Calculated properties

## YPt2Si2 (space group P4/nmm), (100) surface, 4.2 Å film
rev-vdW-DF2 results
work function: 4.55 eV